Q: What does optB88-vdW give for the (100) facet of Sr$_2$Pt$_2$Al$_3$ in C2/m (t$_{film}$ = 14.6 Å)?
A: The density of states within about 0.2 eV of the Fermi energy is 0.517 states/eV per atom.

Task: estimate the r²SCAN result for ordered ScTe$_{0.5}$Se$_{0.5}$ in P$\bar{6}$m2.
Answer: density of states within about 0.2 eV of the Fermi energy 0.645 states/eV per atom and mean magnitude of the group velocity on the Fermi surface 3.042 10⁵ m/s

Q: What does r²SCAN give for the (110) facet of MgYCu$_2$ in Fm$\bar{3}$m (t$_{film}$ = 7.0 Å) (remark: doubtful)?
A: The density of states within about 0.2 eV of the Fermi energy is 0.586 states/eV per atom.

Task: estimate the GGA-PBEsol result for a (110) film of HfZrCSi (about 12 Å thick (on the ordered crystal's own axes), with Al for the outermost Si).
Answer: density of states within about 0.2 eV of the Fermi energy 0.476 states/eV per atom

Task: estimate the GGA-PBEsol result for the (10$\bar{1}$1) facet of V$_6$WO$_{12}$ in R$\bar{3}$ (t$_{film}$ = 11.2 Å).
Answer: density of states within about 0.2 eV of the Fermi energy 0.557 states/eV per atom, spin polarization around the Fermi energy 85.99 % and maximum atom-resolved spin moment 1.654 μB

Task: estimate the MS-B86bl result for the (100) facet of WFePt$_2$ in I4/mmm (t$_{film}$ = 7.5 Å).
Answer: density of states within about 0.2 eV of the Fermi energy 0.628 states/eV per atom, spin polarization around the Fermi energy -28.12 % and maximum atom-resolved spin moment 2.762 μB

Task: estimate the HSE result for TiTaSb in I4/mmm.
Answer: density of states within about 0.2 eV of the Fermi energy 0.431 states/eV per atom

Task: estimate the TM result for a (001) thin film of Ra$_2$AuO$_3$ (thickness ≈ 13 Å, indices referred to the ordered cell, Ca substituted for the outermost Ra).
Answer: density of states within about 0.2 eV of the Fermi energy 0.075 states/eV per atom

Q: What does r²SCAN give for the (001) surface of Pt6Cu5Sb in Immm (17.8 Å film)?
A: The density of states within about 0.2 eV of the Fermi energy is 0.441 states/eV per atom.

Q: What does LDA give for GaSb in R-3m?
A: The density of states within about 0.2 eV of the Fermi energy is 0.039 states/eV per atom.

Task: estimate the r²SCAN result for the (11$\bar{2}$0) facet of Au$_2$AgZn in R$\bar{3}$m (t$_{film}$ = 4.3 Å) (remark: doubtful).
Answer: density of states within about 0.2 eV of the Fermi energy 0.479 states/eV per atom

Task: estimate the SG4 result for the (100) facet of YRh$_3$P in I4mm (t$_{film}$ = 7.9 Å).
Answer: density of states within about 0.2 eV of the Fermi energy 0.586 states/eV per atom